First-principles data

Q: What does r2SCAN+rVV10 give for one Rh atom adsorbed on two epitaxial Rh monolayers constrained to the in-plane lattice of their Cu(111) substrate (remark: not checked against measurements; a lower route may have been missed; the adatom is partly embedded, or the surface buckles under it; probably depends on the cell's size; the slab's magnetism may be an artefact; the added element's arrangement is assumed)?
A: The lowest-barrier direction's hop activation energy is 0.239 eV and the second-lowest directional hopping barrier for surface diffusion is 0.353 eV.

Task: estimate the PW6B95-D3(BJ)//ωB97X-D3(BJ) result for the reaction of WBr₅ with PH₃ to form W(PH₂)Br₄ and HBr in the gas phase (remark: the same calculation in ωB97M-V missed its lab check on activation energies; strong spin-orbit coupling is left out).
Answer: enthalpic barrier at 298 K from infinitely separated reactants along the doublet reaction path 58.8 kJ mol⁻¹

Q: What does DFT (r2SCAN) give for a near-interface V_O(F)_2 defect in the Al₂O₃/4H-SiC(0001) stack (0.8 Å into a-Al₂O₃ from interface 1, Al₂O₃/4H-SiC(0001) (Si face)) (remark: one site in one model; a lower structure may be missing; includes a wider rearrangement of the stack; not checked against measurements)?
A: The binding energy (positive if bound) relative to 2 separate atoms of interstitial F 2.8 Å into the amorphous Al2O3 (Fermi level at the VBM of 4H-SiC) is 2.79 eV.

Task: estimate the harmonic transition-state theory on r2SCAN+rVV10//rev-vdW-DF2 result for NH₃_ads + O_ads → NH₂_ads + OH_ads on mixed Si/Ti-terminated C54-TiSi₂(131) (a < b < c) (remark: the same calculation in rev-vdW-DF2 missed its lab check on barriers).
Answer: log10 of the forward reaction rate per site in s⁻¹ at unit coverages and 200 °C -2.0, log10 of the forward reaction rate per site in s⁻¹ at unit coverages and 300 °C 0.3, log10 of the forward reaction rate per site in s⁻¹ at unit coverages and 400 °C 2.0 and base-10 logarithm of the per-site reverse rate constant in s⁻¹ at 300 °C and unit coverages 7.4

Task: estimate the DFT (r2SCAN) result for an In atom (bonded to 6 O; 3.84 Å from the defect) at an O vacancy holding one H (charge +1; as H on metal; the missing O was bonded to 2 In and 1 Zn; nearest metals Zn at 1.8 Å, In at 2.1 Å, In at 2.6 Å, In at 3.7 Å and Zn at 3.8 Å) in a-InZnO (In:Zn = 2:1) (remark: such values missed their lab check, which had only other elements; a learned potential made the glass; includes a lasting rearrangement of the glass).
Answer: ¹¹⁵In NMR quadrupolar coupling parameter C_Q 127 MHz and η (EFG) 0.86

Q: What does rev-vdW-DF2 give for the band of the Si-H stretch of SiH bonded to three Si (one mode per cell) beside the reacting site before the step SiH2Cl2(g) → SiHCl2* + H* (at two bonded surface atoms (bare Ge and bare Ge)) on otherwise H-covered Si(110) (1.3 nm² cell) (remark: not checked against measurements)?
A: The out-of-plane IR intensity per cell is 11 km/mol.

Q: What does DFT (r2SCAN) give for the Fᵢ defect in molybdenum disilicide (I4/mmm, No. 139) (another low-energy site, F with 1 Si and 2 Mo neighbors, 1.07 Å from the nearest ideal Si lattice position)?
A: The partial charge on fluorine from Bader analysis is -0.96 e and the F Bader volume is 7.8 Å3.

Task: estimate the ωB97M-V//r2SCAN+rVV10 result for the reaction O-InCl2* + H2O → O-InCl(OH)* + HCl (co-reactant's ligand exchange; following O-H* + InCl3 → O-InCl2* + HCl; the grafted In is bonded to one O and one OH of the surface) on hydroxylated wurtzite ZnO(0001) with 5.6×10¹⁴ cm⁻² bridging OH groups (A = 1.08 nm² per surface cell) (remark: not checked against measurements; the polar slab has an unscreened field).
Answer: energy of adsorption before reaction, with negative values for bound states -1.20 eV, energy of reaction between isolated reactants and isolated products 0.80 eV and reaction energy ΔE, separated reactants → separated products, at the most favorable site found 0.72 eV

Task: estimate the DD-PBE0 on r2SCAN geometries result for a single W atom inserted into the a-Si:H network at 10 at.% H (energetically preferred site of each cell, arithmetic mean over cells) (remark: not checked against measurements; a learned potential made the glass; charge or spin leaves the guest in some cells).
Answer: donor level (+1/0) above Ev 0.45 eV

Task: estimate the RPBE//r2SCAN+rVV10 result for the etch reaction 1/2 Al2O3(s) + 3 HCl(g) + DME(g) → AlCl3(DME)(g) + 1.5 H2O(g) (DME = 1,2-dimethoxyethane) of bulk crystalline Al₂O₃ (R-3c) (remark: only r2SCAN+rVV10 has a lab check's verdict).
Answer: overall reaction energy per removed atom -0.30 eV

Q: What does HSE06 (relaxed in HSE06) + transition-state theory with r2SCAN prefactors give for hydrogen interstitial defect in amorphous In-Ga-Zn oxide of metal composition In:Ga:Zn = 1:2:1 (mean of the values at the individual sites) (remark: a learned potential made the glass; not checked against measurements; leaves out hops that are too fast for the theory, which lowers the mean)?
A: The log10(rate/s⁻¹) at T = 400 °C, Grotthuss-type proton hop from O to O with the lowest barrier, charge +1 is 7.5.

Q: What does HSE06 on r2SCAN geometries give for an In atom (neighbours O at 2.07, 2.15, 2.17, 2.17 and 2.24 Å; nearest metal Zn at 2.85 Å; 4.38 Å from the defect) at an O vacancy with one H 2.0 Å away (charge 0; as H on metal; the missing O was bonded to 2 In and 2 Zn; the metals nearest to the vacant site are Zn at 1.9 Å, In at 2.0 Å, In at 2.2 Å, Zn at 3.0 Å and Zn at 3.3 Å) in a-InZnO (In:Zn = 1:2) (remark: not checked against measurements; a learned potential made the glass; it may ionize in a larger cell; this method's Ga and In couplings were 30 to 70% too small in two measured radicals; the isotropic part lacks core polarization; this form is never the stable one in HSE06)?
A: The isotropic part of the ¹¹⁵In hyperfine tensor is 34.2 MHz, the principal hyperfine parameter Aii of ¹¹⁵In (smallest in magnitude) is 33.1 MHz, the ¹¹⁵In hyperfine coupling tensor principal component (intermediate in magnitude) is 33.3 MHz and the largest-magnitude principal value of the ¹¹⁵In hyperfine tensor is 36.2 MHz.

Task: estimate the ωB97M-V/C-PCM//B3LYP-D4 result for the aqueous cleavage of the Si-N bond of Si(OH)3-NHSiH3 (a cluster model of silicon nitride) by HF (1 further explicit water, etchant at 1 mol/L, associative path) (remark: this method missed its lab check; the change with temperature is unreliable; ωB97M-V's Si-N barriers are far below those from measured etch rates).
Answer: log10 of the pseudo-first-order Eyring rate constant per bond in s⁻¹ at 80 °C and 1 mol/L etchant 1.8

Q: What does DD-PBE0 on HSE06 geometries give for an Al_Zr-V_O pair in monoclinic zirconium dioxide (P2₁/c, No. 14) (charge +2, spin 1/2, on the O site with 3 Zr at a mean 2.09 Å, about C1 symmetry, nucleus: Al with 5 O at 1.85 to 1.91 Å, part of the defect, 1.86 Å from the atom with the most spin)?
A: The ²⁷Al quadrupolar coupling constant is 5.32 MHz and the spin-up minus spin-down electron count in the atom's Voronoi cell is -0.009 electrons.

Task: estimate the HSE06 ΔSCF on r2SCAN+rVV10 geometries result for a C atom (bonded to 2 H, O and C) of intact adsorbed EtOH on aminated monoclinic HfO2(001), with 3.8 bridging NH2 and 3.8 bridging OH per nm² (coverage 0.95 per nm²) (remark: its lab check passed, but had no case like this; the surface is metastable, as it has a lower form).
Answer: binding energy Eb of the carbon 1s level with respect to the vacuum level of the surface without adsorbates (calibrated to one measured line) 291.85 eV

Q: What does DD-r2SCAN give for an Al_Si-Al_Si pair in zinc-blende silicon carbide (lowest-energy configuration for each charge state) (remark: not checked against measurements)?
A: The acceptor level (0/-1) above Ev is 0.27 eV, the pressure dependence of the (0/-1) level above EV, d(ET − EV)/dP is 1 meV/GPa and the pressure coefficient of EC − ε(0/-1) is -3 meV/GPa.

Q: What does PBEsol ΔSCF on r2SCAN+rVV10 geometries give for an O atom (in a molecule with no bond to the surface; bonded to H and C; donating an H bond to O) of intact adsorbed hexafluoroacetylacetone (enol) on amorphous Si₃N₄ surface with 4.3 NH₂ and 4.3 NH groups per nm² (adsorbed at an areal density of 0.86/nm²) (remark: not checked against measurements; one small patch, and a learned potential made the glass; the surface is metastable, as it has a lower form; at best metastable, as a reacted form is lower; less sure, as electrons probably drifted into a level that the hole pulls down; a charge-transfer final state, so the main line may lie higher)?
A: The core-electron binding-energy shift of O 1s relative to O bonded to H and C in Hhfac vapour is -2.30 eV.

Q: What does ωB97M-V//ωB97X-D3(BJ) give for the gas-phase protolysis TaH2(NH2)Cp2 + NH3 → TaH(NH2)2Cp2 + H2 (remark: this method missed its lab check on transition metals' reaction enthalpies)?
A: The enthalpy change of the reaction at 298 K is 17.5 kJ mol⁻¹, the ΔGr at 1 bar and 100 °C is 29.0 kJ mol⁻¹, the ΔGr at 1 bar and 200 °C is 31.4 kJ mol⁻¹, the ΔGr at 1 bar and 300 °C is 33.5 kJ mol⁻¹ and the ΔGr at 1 bar and 400 °C is 35.2 kJ mol⁻¹.

Q: What does harmonic transition-state theory on rev-vdW-DF2 give for cyclo[C(CHCH₂)CHCHCHCH]_ads → cyclo[C(CHCH)CHCHCHCH]_ads + H_ads at the rhodium (100) surface (remark: this method missed its lab check on barriers)?
A: The lg(k_fwd/s⁻¹) at 200 °C is 8.7, the lg(k_fwd/s⁻¹) at 300 °C is 9.5, the lg(k_fwd/s⁻¹) at 400 °C is 10.0 and the base-10 logarithm of the per-site reverse rate constant in s⁻¹ at 300 °C and unit coverages is 8.5.

Q: What does ωB97X-D3(BJ) give for gaseous Ir(EtCp)(SiH3)2(CO)?
A: The molecular dipole moment is 5.02 D.

Q: What does r2SCAN ΔSCF on r2SCAN+rVV10 geometries give for a C atom (in C12H28HfO4; bonded to H, O and 2 C; C-O 1.41 Å, C-C 1.52 Å; one of 3 alike) of reacted Hf(OiPr)4 (split into C9H21HfO3 (on O) and C3H7O (on Si)) on amorphous SiO2 with 4.1 OH per nm² (coverage 0.34 per nm²) (remark: not checked against measurements; one small patch, and a learned potential made the glass; the surface is metastable, as it has a lower form; other products may be lower)?
A: The core-level C 1s binding-energy shift (relative to C bonded to H, O and 2 C in gaseous Hf(OiPr)4) is -0.09 eV, the initial-state part of the C 1s shift (relative to C bonded to H, O and 2 C in gaseous Hf(OiPr)4) is 0.37 eV and the final-state (screening) part of the C 1s shift (relative to C bonded to H, O and 2 C in gaseous Hf(OiPr)4) is -0.46 eV.

Q: What does a collision-limit estimate on ωB97M-V//PBE0-D3(BJ) give for the gas-phase reaction Rh(C5Me5)(chd) → Rh(chd) + C5Me5 (chd: 1,3-cyclohexadiene) (remark: not checked against measurements; unsure, as CCSD(T) disagrees; a structure keeps a stray imaginary mode)?
A: The upper limit of log10 k∞ (k∞ in s⁻¹) at 200 °C is -26.0, the upper limit of log10 k∞ (k∞ in s⁻¹) at 300 °C is -17.8 and the upper limit of log10 k∞ (k∞ in s⁻¹) at 400 °C is -12.1.

Q: What does DFT (r2SCAN) give for an O atom (bonded to 3 Ga; 3.21 Å from the defect) at an O vacancy holding two H (charge 0; as two H on metals; the missing O was bonded to 1 In, 1 Ga and 2 Zn; nearest metals Zn at 1.9 Å, Zn at 2.0 Å, In at 2.2 Å, Ga at 2.3 Å and Ga at 3.6 Å) in amorphous In-Ga-Zn oxide (In:Ga:Zn = 1:4:1) (remark: such values missed their lab check; a learned potential made the glass; includes a lasting rearrangement of the glass)?
A: The C_Q(¹⁷O) is 4.04 MHz and the η (EFG) is 0.40.

Task: estimate the HSE06 on r2SCAN geometries result for an O atom (bonded to 3 In and 1 Zn; 3.62 Å from the defect) at interstitial H (charge -1; as a hydroxyl; nearest metals Zn at 2.5 Å, Zn at 2.6 Å, In at 2.7 Å, In at 2.7 Å and In at 2.8 Å) in a-InZnO (In:Zn = 5:1) (remark: such values missed their lab check; a learned potential made the glass; it may ionize in a larger cell; metals trap two of the electrons, and in HSE06 such forms are almost never as stable as charge +1; the sign means little, as η is near 1).
Answer: C_Q(¹⁷O) -2.80 MHz

Q: What does r2SCAN+rVV10 give for the etch step *WOF + *F → WOF2(g) (the W is an adatom, and takes F from the terrace) on W(110) + 0.9 F nm⁻² (terrace) (surface area of 1.13 nm² per cell)?
A: The tungsten-fluorine distance in the transition-state geometry, for the bond that forms is 2.80 Å and the ν_imag of the transition state (lower bound) is 80 cm^-1.

Q: What does LAK on r2SCAN geometries give for an O atom (bonded to 3 In; 3.17 Å from the defect) at an O vacancy holding one H (charge +1; as H on metal; the missing O was bonded to 2 In and 2 Zn; nearest metals Zn at 2.0 Å, In at 2.1 Å, In at 2.4 Å, Zn at 2.5 Å and Zn at 3.5 Å) in amorphous 2:1:3 indium-gallium-zinc oxide (remark: such values missed their lab check; a learned potential made the glass)?
A: The C_Q(¹⁷O) is 4.76 MHz.

Task: estimate the PBEsol on HSE06 geometries result for the Ir_Sn defect in cassiterite (stannic oxide) (charge +2, spin 1/2, about D2h symmetry, nucleus: Sn with 6 O at 2.04 to 2.16 Å, 3.75 Å from the atom with the most spin, mean of 4 alike) (remark: the isotropic part lacks core polarization).
Answer: isotropic ¹¹⁹Sn hyperfine coupling constant A_iso 14.6 MHz and ¹¹⁹Sn dipolar hyperfine coupling T (A∥ = a_iso + 2T) 0.40 MHz

Q: What does DFT (r2SCAN) give for an O atom (neighbours Ga at 1.81 Å (which has 4 O), Ga at 1.81 Å (4 O); 2.63 Å from the defect) at an O vacancy with one H 3.4 Å away (charge +1; as H on metal; the missing O was bonded to 2 Ga and 1 Zn; the metals nearest to the vacant site are Ga at 1.7 Å, Ga at 2.0 Å, Zn at 2.1 Å, Ga at 3.3 Å and Zn at 3.4 Å) in a-GaZnO (Ga:Zn = 2:1) (remark: not checked against measurements; a learned potential made the glass; without the cell's charged background, about 0.2 eV higher per unit of positive charge; with the core hole its sign may differ)?
A: The O 1s XPS binding energy shift (initial-state approximation) referenced to the mean of all O sites in the defect-free film is -0.63 eV and the defect-induced initial-state shift in the O 1s binding energy of the same atom is -0.93 eV.

Q: What does DFT (r2SCAN) give for N on O's site next to Ti on Hf's site in HfSiO4 (I41/amd) (in its lowest form at each charge) (remark: the supercell may bias an open shell's anisotropy; not checked against measurements)?
A: The dE_f/dε for biaxial strain in the (001) plane, tension positive, q = 0 is 115 meV/%, the strain derivative of the defect formation energy for uniaxial stress along [100] (tensile strain positive), charge state 0, minimum over defect orientations is 40 meV/% and the strain derivative of the defect formation energy for uniaxial stress along [100] (tensile strain positive), charge state 0, maximum over defect orientations is 70 meV/%.

Task: estimate the transition-state theory on r2SCAN+rVV10 result for a single Pt adatom at a B step (with a triangular microfacet) of Ag(111) (remark: this method missed its lab check on barriers; the adatom is metastable, as it's lower once it enters or rearranges the surface; only a scale, as the barrier is under 3 kT).
Answer: k_terrace per path for hopping (T = 25 °C) 1.8e+11 s⁻¹, k_terrace per path for hopping (T = 100 °C) 2.6e+11 s⁻¹, k_terrace per path for hopping (T = 250 °C) 4.1e+11 s⁻¹ and k_terrace per path for hopping (T = 400 °C) 5.2e+11 s⁻¹

Q: What does r2SCAN-D4//ωB97X-D3(BJ) give for the gas-phase dissociative ionization e⁻ + SeH(NEt2) → SeH⁺ + NEt2 + 2 e⁻ (remark: not checked against measurements)?
A: The thermochemical reaction threshold ΔE(0 K) is 11.61 eV.

Q: What does harmonic transition-state theory on rev-vdW-DF2 give for the surface reaction SiH₃SiH₂* → SiH₃* + SiH₂* on the Si termination of HfSi(210) indexed with b < c < a (remark: this method missed its lab check on barriers; an adsorbate has partly split)?
A: The lg(k_fwd/s⁻¹) at 200 °C is 4.7, the lg(k_fwd/s⁻¹) at 300 °C is 6.2 and the lg(k_fwd/s⁻¹) at 400 °C is 7.2.